compound & space group & functional & remark & m$_e$* [m0] \\
\hline
HfMg$_4$Ge$_3$O$_{12}$ & P$\bar{1}$ & PBEsol & - & 0.40 \\
PbHgSe2 & P3m1 & r2SCAN & - & 0.12 \\
Mg2HfTiN4 & P2/m & LDA & doubtful & 0.37 \\
GeSi4C5 & I-4 & r2SCAN & doubtful & 0.29 \\
SnBaS$_3$ & C2/m & HSE06 & - & 0.71 \\
Pb$_4$Te$_2$BrCl$_3$ & Cm & MS-B86bl & - & 0.25 \\
PoGa2S4 & I4/m & r2SCAN & - & 0.39 \\
AuAgCs$_4$PAs & Cm & r²SCAN+D4 & - & 0.40 \\
MgCa$_2$O$_3$ & P$\bar{3}$m1 & PBEsol & - & 0.66 \\
Li3Zr3Pd2PtGa3 & Imm2 & PBEsol & doubtful & 1.43 \\
In$_2$AlGaSbAs$_3$ & Pmm2 & OFR2 & - & 0.04 \\
Ga$_2$BNP$_2$ & Cm & r2SCAN & - & 0.34 \\